First-principles data

ScTa3C4 (No. 65) was studied in r2SCAN, where its nearest-neighbour Ta–C distance equals 2.21 angstrom and its nearest-neighbour Sc–C distance equals 2.27 angstrom. Pd6AgAu5 (No. 10) was studied in r2SCAN, where its E_form equals -0.10 eV atom⁻¹. Within r²SCAN+U, Sr5Cr5O14 (No. 166) is found to have a 3d orbital population per Cr atom (occupied states) of 4.1, a centroid of the occupied Cr 3d PDOS (EF = 0) of -3.31 eV, a 2p orbital population per O atom (occupied states) of 5.1 and a centroid of the occupied O 2p PDOS (EF = 0) of -3.65 eV. Within r²SCAN shifted to the HSE06 gap, Lu(OH)Se (No. 11) is found to have a refractive index n for 589 nm light polarised normal to (001) of 2.24, a n (E ∥ b, λ = 589 nm) of 2.29 and an a-axis refractive index at 589 nm of 2.54. TlMnAsI6 (No. 149) was studied in r²SCAN+U+rVV10, where its electric field gradient (EFG) Vzz at thallium nuclei equals -2.87 ×10²¹ V/m², its thallium electric field gradient (EFG) asymmetry parameter equals 0.00, its electric field gradient (EFG) Vzz at manganese nuclei equals 0.011 ×10²¹ V/m², its manganese electric field gradient (EFG) asymmetry parameter equals 0.12, its size of the Mn NMR quadrupolar coupling CQ equals 0.088 MHz and its Mn NQR frequency ν_NQR (highest line) equals 0.026 MHz. GdAuAl4Ge2 (No. 166) was studied in r2SCAN, where its mean Bader basin volume V_Bader of Gd equals 18.9 Å³, its mean Bader basin volume V_Bader of Au equals 39.3 Å³, its mean Bader basin volume V_Bader of Al equals 8.2 Å³ and its mean Bader basin volume V_Bader of Ge equals 34.2 Å³. Within r2SCAN, FeIr3Al4 (P4/mmm) is found to have a R(450 nm) of 41 %, a R(550 nm) of 45 %, a R(633 nm) of 46 % and a R(650 nm) of 47 %. Within r2SCAN, Li4Pt2AlGe (No. 115) is found to have a R(450 nm) of 58 %, a R(550 nm) of 77 %, a R(633 nm) of 85 % and a R(650 nm) of 86 %. Within r2SCAN, VW3Cr4 (No. 123) is found to have an electric field gradient (EFG) Vzz at vanadium nuclei of -0.76 ×10²¹ V/m², a vanadium electric field gradient (EFG) asymmetry parameter of 0.00, a size of the V NMR quadrupolar coupling CQ of 0.962 MHz and a V NQR frequency ν_NQR (highest line) of 0.206 MHz. K3Cr(OH)6 (R-3c) was studied in r²SCAN+U, where its 3p orbital population per K atom (occupied states) equals 6.0, its occupied K 3p band centre relative to the VBM equals -12.36 eV, its 3d orbital population per Cr atom (occupied states) equals 4.0, its occupied Cr 3d band centre relative to the VBM equals -1.62 eV, its 2p orbital population per O atom (occupied states) equals 5.1 and its occupied O 2p band centre relative to the VBM equals -3.09 eV. Within r²SCAN+U, FeSnWO6 (No. 15) is found to have an electric field gradient (EFG) Vzz at iron nuclei of 14.4 ×10²¹ V/m², an iron electric field gradient (EFG) asymmetry parameter of 0.25, an electric field gradient (EFG) Vzz at tin nuclei of 1.30 ×10²¹ V/m², a tin electric field gradient (EFG) asymmetry parameter of 0.50, an electric field gradient (EFG) Vzz at tungsten nuclei of 11.8 ×10²¹ V/m² and a tungsten electric field gradient (EFG) asymmetry parameter of 0.56. AgFeF4 (Cmcm) was studied in HSE06, where its max abs(m) in Fe atomic spheres equals 4.07 μ_B and its max abs(m) in F atomic spheres equals 0.11 μ_B.